{"formula": "monoclinic Sr₃Au₂In₇", "sg": "C2/m, #12", "case": "tin at the indium position (7-fold site), substituted fraction x = 1/21", "xc": "DFT (r2SCAN)", "substitution energy [eV]": 0.10}
{"formula": "HfZrCN", "sg": "P3m1", "case": "W substituting for Hf (next to 6 C), 1 in 8", "xc": "DFT (PBEsol)", "substitution energy [eV]": 1.29}
{"formula": "sodalite-type C4A3", "case": "silver at the calcium position, substituted fraction x = 1/8", "xc": "AM05", "remark": "doubtful: it includes the strain energy of another functional's geometry", "substitution energy [eV]": 7.47}
{"formula": "trigonal Ta₂MoSe₄Te₂", "sg": "P3m1, #156", "case": "antimony at the tellurium position (site 2 of 2), substituted fraction x = 1/8", "xc": "r2SCAN+SOC", "remark": "doubtful: it includes the strain energy of another functional's geometry", "substitution energy [eV]": 1.13}
{"formula": "tetragonal MgCdZn₂O₄", "sg": "I4̄, #82", "case": "gallium at the cadmium position, substituted fraction x = 1/5", "xc": "r2SCAN+D3(BJ)", "remark": "doubtful", "substitution energy [eV]": -1.38}
{"formula": "orthorhombic Mg₂GaSbN₄", "sg": "Pmn2₁, #31", "case": "mercury at the gallium position, substituted fraction x = 1/4", "xc": "DFT (r2SCAN)", "substitution energy [eV]": 5.00}
{"formula": "Mg6IrBi2", "sg": "P31m", "case": "Ag substituting for Ir, 1 in 6", "xc": "MACE-MPA-0 (machine-learned potential)", "substitution energy [eV]": 0.84}
{"formula": "TaV₂ Laves phase", "sg": "Fd3̄m, #227", "case": "lead at the tantalum position, substituted fraction x = 1/8", "xc": "DFT (LDA)", "remark": "doubtful: it includes the strain energy of another functional's geometry", "substitution energy [eV]": 1.35}
{"formula": "hexagonal La₂Pt₃Sn", "sg": "P6₃/mmc, #194", "case": "antimony at the tin position, substituted fraction x = 1/6", "xc": "WC", "remark": "doubtful: it includes the strain energy of another functional's geometry", "substitution energy [eV]": -0.48}
{"formula": "tetragonal BaCaFe₂O₆", "sg": "P4/mmm, #123", "case": "strontium at the calcium position, substituted fraction x = 1/4", "xc": "WC", "remark": "doubtful: it includes the strain energy of another functional's geometry", "substitution energy [eV]": -0.24}
{"formula": "orthorhombic Sc₃CoAl₅", "sg": "Amm2, #38", "case": "nickel at the cobalt position, substituted fraction x = 1/4", "xc": "DFT (r2SCAN)", "substitution energy [eV]": -0.60}
{"formula": "cubic IrNiSi", "sg": "F4̄3m, #216", "case": "gallium at the silicon position, substituted fraction x = 1/8", "xc": "DFT (PBEsol)", "substitution energy [eV]": 1.73}
{"formula": "niggliite (PtSn)", "case": "iron at the tin position, substituted fraction x = 1/16", "xc": "DFT (r2SCAN)", "substitution energy [eV]": 1.48}
{"formula": "orthorhombic MgPdCuO₄", "sg": "Imma, #74", "case": "gold at the copper position, substituted fraction x = 1/4", "xc": "PET-OMat-S (machine-learned potential)", "substitution energy [eV]": 1.90}
{"formula": "NiAs-type scandium monotelluride", "sg": "P6₃/mmc, #194", "case": "tungsten at the scandium position, substituted fraction x = 1/24", "xc": "WC", "remark": "doubtful: it includes the strain energy of another functional's geometry", "substitution energy [eV]": 4.78}
{"formula": "tetragonal IrCoPt", "sg": "I4mm, #107", "case": "gold at the iridium position, substituted fraction x = 1/18", "xc": "DFT (r2SCAN)", "remark": "doubtful", "substitution energy [eV]": 0.34}